Calculations on a Ga atom (bonded to 5 O; to 4 O without the defect; 2.37 Å from the defect) at interstitial H (charge -1; as a hydroxyl; nearest metals Ga at 2.4 Å, In at 2.7 Å, Ga at 2.7 Å, In at 2.9 Å and Ga at 3.2 Å) in a-InGaZnO₄ model prepared by cooling at 3 K/ps with LAK on r2SCAN geometries (remark: such values missed their lab check; a learned potential made the glass; it may ionize in a larger cell; metals trap two of the electrons, and in HSE06 such forms are almost never as stable as charge +1) yield a quadrupole coupling C_Q of ⁷¹Ga of 20.7 MHz.